r²SCAN run on monoclinic ZrO2 (space group P21/c), interstitial C, net spin 0 μB at charge +4 and 1 μB at charge +3, in a metastable form at charge +3 (remark: one charge is never the lowest (negative U); from an extrapolated curve; such barriers missed their lab check, and real ones can be far lower) finished: height of the crossing point above the initial-state minimum in the configuration coordinate diagram, electron capture at q = +4 = 0.13 eV
DD-r²SCAN run on periclase (magnesium oxide), Zn-for-Mg substitution, net spin 1 μB at charge +1 and 0 μB at charge 0 (remark: the carrier changes its orbital on the way; from an extrapolated curve; such barriers missed their lab check, and real ones can be far lower) finished: classical barrier for hole capture at charge state 0 (configuration-coordinate diagram) = 0.00 eV
HSE06 run on beta-gallium(III) oxide, defect pair of an O monovacancy and a Ca-for-Ga substitution, on the O site with 3 Ga neighbours at a mean 1.91 Å and the Ga site with 6 O neighbours at a mean 2.00 Å, net spin 0 μB at charge +1 and 1 μB at charge 0 (remark: one charge is never the lowest (negative U); one vibration describes it poorly; from an extrapolated curve; such barriers missed their lab check, and real ones can be far lower) finished: height of the crossing point above the initial-state minimum in the configuration coordinate diagram, electron capture at q = +1 = 0.43 eV, Marcus activation energy for electron capture by the defect in charge state +1 = 0.24 eV
DD-r²SCAN run on quartz (silica) (space group P3221), defect pair of a Si monovacancy and a P-for-Si substitution, net spin 1 μB at charge -2 and 0 μB at charge -3, in a metastable form at charge -3 (remark: one charge is never the lowest (negative U); an unsure charge correction; one vibration describes it poorly; such barriers missed their lab check, and real ones can be far lower) finished: height of the crossing point above the initial-state minimum in the configuration coordinate diagram, electron capture at q = -2 = 0.39 eV, Marcus activation energy for electron capture by the defect in charge state -2 = 0.40 eV
DD-r²SCAN run on diamond cubic silicon (space group Fd-3m), substitutional Ir atom, net spin 0 μB at charge +1 and 1 μB at charge 0 (remark: from an extrapolated curve; such barriers missed their lab check, and real ones can be far lower) finished: height of the crossing point above the initial-state minimum in the configuration coordinate diagram, electron capture at q = +1 = 0.34 eV, classical barrier for hole capture at charge state 0 (configuration-coordinate diagram) = 0.65 eV
DD-r²SCAN run on wurtzite aluminum nitride (space group P63mc), defect pair of a N monovacancy and a Zn-for-Al substitution, net spin 1 μB at charge +1 and 0 μB at charge 0 (remark: from an extrapolated curve; such barriers missed their lab check, and real ones can be far lower) finished: classical barrier for hole capture at charge state 0 (configuration-coordinate diagram) = 0.27 eV
r²SCAN run on bixbyite In2O3 (space group Ia-3), N on O's site, net spin 1 μB at charge 0 and 0 μB at charge -1 (remark: the host also self-traps holes; from an extrapolated curve; such barriers missed their lab check, and real ones can be far lower) finished: classical barrier for hole capture at charge state -1 (configuration-coordinate diagram) = 0.14 eV
HSE06 run on HfSiO4 (hafnium silicate) (space group I41/amd), Si-on-Hf antisite, net spin 1 μB at charge -1 and 0 μB at charge -2 (remark: such barriers missed their lab check, and real ones can be far lower) finished: height of the crossing point above the initial-state minimum in the configuration coordinate diagram, electron capture at q = -1 = 0.03 eV, Marcus activation energy for electron capture by the defect in charge state -1 = 0.01 eV, nonradiative hole capture barrier in the Marcus approximation, charge state -2 before capture = 2.32 eV
HSE06 run on zinc-blende silicon carbide, Mo-for-Si substitution, net spin 1 μB at charge +1 and 2 μB at charge 0 (remark: such barriers missed their lab check, and real ones can be far lower) finished: height of the crossing point above the initial-state minimum in the configuration coordinate diagram, electron capture at q = +1 = 0.33 eV, Marcus activation energy for electron capture by the defect in charge state +1 = 0.31 eV, nonradiative hole capture barrier in the Marcus approximation, charge state 0 before capture = 0.68 eV
HSE06 run on monoclinic hafnia, defect pair of a Nb-for-Hf substitution and an In-for-Hf substitution, net spin 1 μB at charge -1 and 2 μB at charge -2, in a metastable form at charge -1 (remark: the pair isn't bound at some charges; such barriers missed their lab check, and real ones can be far lower) finished: height of the crossing point above the initial-state minimum in the configuration coordinate diagram, electron capture at q = -1 = 0.00 eV, Marcus activation energy for electron capture by the defect in charge state -1 = 0.00 eV
DD-r²SCAN run on wurtzite zinc oxide (space group P63mc), Te-for-O substitution, net spin 0 μB at charge +2 and 1 μB at charge +1 (remark: a lower electronic state was found; one vibration describes it poorly; from an extrapolated curve; such barriers missed their lab check, and real ones can be far lower) finished: height of the crossing point above the initial-state minimum in the configuration coordinate diagram, electron capture at q = +2 = 0.03 eV
HSE06 run on β-silicon nitride (space group P63/m), defect pair of a Si-on-N antisite and an Al-for-Si substitution, on the N site with 3 Si neighbours at a mean 1.74 Å, net spin 0 μB at charge 0 and 1 μB at charge -1, in a metastable form at charge 0 (remark: one charge is never the lowest (negative U); the pair isn't bound at some charges; such barriers missed their lab check, and real ones can be far lower) finished: height of the crossing point above the initial-state minimum in the configuration coordinate diagram, electron capture at q = 0 = 0.39 eV, Marcus activation energy for electron capture by the defect in charge state 0 = 0.35 eV, nonradiative hole capture barrier in the Marcus approximation, charge state -1 before capture = 0.58 eV
HISS run on anatase titanium dioxide, N-for-O substitution, net spin 0 μB at charge +1 and 1 μB at charge 0, in a metastable form at charge +1 (remark: one charge is never the lowest (negative U); a lower electronic state was found; such barriers missed their lab check, and real ones can be far lower) finished: height of the crossing point above the initial-state minimum in the configuration coordinate diagram, electron capture at q = +1 = 1.12 eV, Marcus activation energy for electron capture by the defect in charge state +1 = 1.22 eV
HSE06 run on sinoite (disilicon dinitride oxide), P-for-Si substitution, net spin 0 μB at charge -1 and 1 μB at charge -2 (remark: it has rearranged away from the named sites; one charge is never the lowest (negative U); such barriers missed their lab check, and real ones can be far lower) finished: height of the crossing point above the initial-state minimum in the configuration coordinate diagram, electron capture at q = -1 = 0.61 eV
DD-r²SCAN run on cubic boron arsenide (space group F-43m), Bi-for-B substitution, net spin 1 μB at charge +1 and 0 μB at charge 0 (remark: such barriers missed their lab check, and real ones can be far lower) finished: classical barrier for hole capture at charge state 0 (configuration-coordinate diagram) = 1.45 eV
HSE06 run on hexagonal lanthana (space group P-3m1), Bi-for-La substitution, net spin 1 μB at charge -1 and 0 μB at charge -2 (remark: one charge is never the lowest (negative U); the same atoms are lower as another defect; the host also self-traps holes; such barriers missed their lab check, and real ones can be far lower) finished: classical barrier for hole capture at charge state -2 (configuration-coordinate diagram) = 2.31 eV, nonradiative hole capture barrier in the Marcus approximation, charge state -2 before capture = 1.37 eV
HISS run on wurtzite gallium nitride (space group P63mc), defect pair of a Mg-for-Ga substitution and a Cd-for-Ga substitution, net spin 2 μB at charge 0 and 1 μB at charge -1 (remark: from an extrapolated curve; such barriers missed their lab check, and real ones can be far lower) finished: classical barrier for hole capture at charge state -1 (configuration-coordinate diagram) = 0.01 eV
DD-r²SCAN run on alpha-aluminum oxide, W in an interstitial position, net spin 2 μB at charge +2 and 1 μB at charge +1 (remark: from an extrapolated curve; such barriers missed their lab check, and real ones can be far lower) finished: height of the crossing point above the initial-state minimum in the configuration coordinate diagram, electron capture at q = +2 = 1.20 eV
r²SCAN run on cubic diamond (carbon), B–vacancy pair, net spin 2 μB at charge -1 and 1 μB at charge -2 (remark: the pair isn't bound at some charges; from an extrapolated curve; such barriers missed their lab check, and real ones can be far lower) finished: height of the crossing point above the initial-state minimum in the configuration coordinate diagram, electron capture at q = -1 = 0.40 eV
r²SCAN run on BN (space group F-43m), vacancy of N, net spin 1 μB at charge 0 and 0 μB at charge -1 (remark: a lower electronic state was found; from an extrapolated curve; such barriers missed their lab check, and real ones can be far lower) finished: classical barrier for hole capture at charge state -1 (configuration-coordinate diagram) = 1.45 eV
DD-r²SCAN run on wurtzite beryllium oxide, B-for-Be substitution, net spin 1 μB at charge 0 and 0 μB at charge -1 (remark: one charge is never the lowest (negative U); such barriers missed their lab check, and real ones can be far lower) finished: height of the crossing point above the initial-state minimum in the configuration coordinate diagram, electron capture at q = 0 = 0.13 eV, Marcus activation energy for electron capture by the defect in charge state 0 = 0.08 eV
DD-r²SCAN run on cubic yttria, Sb-for-Y substitution, on the Y site with 6 O neighbours at a mean 2.28 Å, net spin 1 μB at charge -3 and 0 μB at charge -4 (remark: it has rearranged away from the named sites; one charge is never the lowest (negative U); the same atoms are lower as another defect; such barriers missed their lab check, and real ones can be far lower) finished: height of the crossing point above the initial-state minimum in the configuration coordinate diagram, electron capture at q = -3 = 0.00 eV, Marcus activation energy for electron capture by the defect in charge state -3 = 0.00 eV
HSE06 run on ordered Hf0.5Zr0.5O2 (space group Pc), defect pair of an O monovacancy and a Ga-for-Hf substitution, on the O site with 2 Hf + 1 Zr neighbours at a mean 2.11 Å, net spin 0 μB at charge -1 and 1 μB at charge -2 (remark: from an extrapolated curve; such barriers missed their lab check, and real ones can be far lower) finished: height of the crossing point above the initial-state minimum in the configuration coordinate diagram, electron capture at q = -1 = 0.04 eV, Marcus activation energy for electron capture by the defect in charge state -1 = 0.04 eV
DD-r²SCAN run on zinc-blende GaAs (space group F-43m), N on As's site next to a vacancy of As, net spin 0 μB at charge +1 and 1 μB at charge 0 (remark: one charge is never the lowest (negative U); from an extrapolated curve; such barriers missed their lab check, and real ones can be far lower) finished: height of the crossing point above the initial-state minimum in the configuration coordinate diagram, electron capture at q = +1 = 0.00 eV